DFT results

Cu1 Ga7 Te9 (P1), closely spaced dopants by DFT-PBEsol => minimum distance between the two copper atoms 3.683 Å
Si1 Ti2 Zn5 (Pbam) by MACE-MPA-0 (machine-learned potential) => formation energy -0.30 eV atom⁻¹
As1 Te2, (0001)-cut slab, thickness of about 11 Å, with substitution of the outermost Te by S by PBEsol+D3(BJ) (remark: doubtful) => near-Fermi-level density of states (DOS, window half-width ≈ 0.2 eV) 0.394 states/eV per atom
hexagonal Ni3N, substitutional Cu on the Ni site, sublattice concentration 1/18 by DFT-HSE06 (remark: doubtful: it includes the strain energy of another functional's geometry) => substitutional energy 0.29 eV
Ag1 Cu2 In2 Ni1 (P3m1), (11-20)-oriented surface, film thickness 4.4 Å by HISS => work function φ 4.19 eV
F6 Ni1 Pb1 (R-3), (10-10)-oriented surface, film thickness 6.0 Å by DFT-PBEsol => ionization potential 7.70 eV
Mg1 O3 Zr1 (R-3), (11-20)-oriented surface, film thickness 5.3 Å by DFT-HSE06 => mean nearest-neighbor separation 1.969 Å, vertical distance between the film's topmost and bottommost nuclei 4.665 Å, minimum interatomic distance 1.912 Å
As1 S2 Sn6 Te3 (C2/m), substitutional Ti on the Sn site (site 1 of 2), sublattice concentration 1/18 by DFT-r2SCAN (remark: doubtful) => near-Fermi-level density of states (DOS, window half-width ≈ 0.4 eV) 0.177 states/eV per atom
Sn4GeTe5 (I4), Pb substituting for Ge, 1 in 4 by DFT-r2SCAN => unit-cell edge length a 10.00 Å, c 6.430 Å, mean dopant–neighbour distance over the 5 closest atoms 3.193 Å, change in cell volume per atom 1.170 %
Lu2Cu2Co2AsP3 (C2) by DFT-r2SCAN => formation energy -0.71 eV atom⁻¹
Co1 Ir2 Zn1 (I-4m2), (100)-oriented surface, film thickness 7.4 Å by DFT-r2SCAN => magnetization M 0.54 Bohr magnetons per atom
Ag2SnAsSe4 (P1), neutral Ag vacancy (site 1 of 2), 32-atom cell by DFT-HSE06 (remark: doubtful: the cells may differ in a second way, such as a distortion that only some of them made, so their differences needn't come from the stated change) => near-Fermi-level density of states (DOS, window half-width ≈ 0.4 eV) 0.199 states/eV per atom
Bi1 Br1 Mn1 S2 (C2/m), substitutional Cd on the Mn site (next to 4 Br and 2 S), sublattice concentration 1/6 by DFT-PBEsol (remark: not the ground state) => net spin magnetization integrated over the cell 25 μ_B, largest on-site spin moment 4.351 μ_B
Cd1 S4 Se1 Zn4 (I-4) by BEEF-vdW => electron effective mass 0.15 mₑ
Cu1 Hf3 (P4/mmm) by PET-OMat-S (machine-learned potential) => V/N 19.5 Å^3/atom
Heusler TiCu2In, neutral Cu-on-In antisite, 32-atom host supercell by MS1 => near-Fermi-level density of states (DOS, window half-width ≈ 0.4 eV) 0.423 states/eV per atom
Hf2 N6 W3 Zr1 (P3) by DFT-r2SCAN => volumetric mass density 12.92 g/cm³, mean nearest-neighbor separation 2.093 Å, unit-cell edge length a 5.246 Å, c 5.843 Å, mean Hf–neighbor distance (3 nearest neighbors) 2.152 Å, mean Zr–neighbor distance (3 nearest neighbors) 2.225 Å
C2 Ti1 Zr1 (R-3m) by DFT-r2SCAN => unit-cell edge length a 3.209 Å, c 15.63 Å, volumetric mass density 5.828 g/cm³, mean nearest-neighbor separation 2.242 Å, minimum interatomic distance 2.219 Å
4Hc-TaSe2 (P6_3mc) by DFT-r2SCAN => near-Fermi-level density of states (DOS, window half-width ≈ 0.4 eV) 0.637 states/eV per atom
A15 Nb3Pt, substitutional Mg on the Pt site, sublattice concentration 1/8 by SCAN+rVV10 => near-Fermi-level density of states (DOS, window half-width ≈ 0.4 eV) 0.947 states/eV per atom
Pt2 Sn3 (P6_3/mmc), substitutional Sc on the Pt site, 25% Sc-doped by DFT-r2SCAN => unit-cell edge length a 4.355 Å, c 13.85 Å, mean dopant–neighbour distance over the 8 closest atoms 3.020 Å, change in cell volume per atom 5.296 %
Pt3Sn2 (Pnma), (110) surface, 8.9 Å film by HISS => calculated band gap 0.00 eV
F1 Se1 Y1 (P6_3/mmc), (11-20)-oriented surface, film thickness 5.9 Å by vdW-DF2 => ionization potential 6.21 eV
TaPd (P4/mmm), (110) surface, 5.9 Å film by DFT (LDA) (remark: doubtful: it includes the strain energy of another functional's geometry) => surface energy 2.67 J/m^2
LaIr2SnSb (P4/nmm), (100) surface, 8.8 Å film by DFT-HSE06 => work function φ 4.02 eV
In5 Ni1 Pd4 (P4/mmm), (110)-oriented surface, film thickness 4.5 Å by DFT-r2SCAN => calculated band gap 0.00 eV
Pb1 Te2 Zn1 (R3m), ultrathin sheet, 3-layer by HSE06+D3 (remark: doubtful) => ionization potential 5.55 eV
Sr2ZrSnO6 (P21/c), (010) surface, 11.5 Å film by r2SCAN+D3(BJ)-ATM => EA 2.94 eV
GdAgSi (P-62m), (10-10) surface, 12.1 Å film by DFT-r2SCAN => surface energy 1.49 J/m^2
As1 Li2 S4 Tl1 (I-42m), (100)-oriented surface, film thickness 9.9 Å by TM => ionization potential 5.96 eV
perovskite YGaO3 (Pnma), Sn substituting for Ga, 1 in 8 by AM05 (remark: doubtful: it includes the strain energy of another functional's geometry) => substitutional energy 3.16 eV
delafossite YCuO2 (R-3m), Hf substituting for Cu, 1 in 7 by PET-OMat-S (machine-learned potential) => substitutional energy -0.67 eV